| Crystal | Symmetry | Theory | Result |
|---|---|---|---|
| (011)-oriented orthorhombic HfNb2Mo surface | Immm | DFT (r2SCAN) | surface energy per unit area 2.41 J/m^2 |
| hexagonal Sc5Sn3 | P6_3/mcm | DFT (r2SCAN) | formation energy per atom -0.75 eV per atom |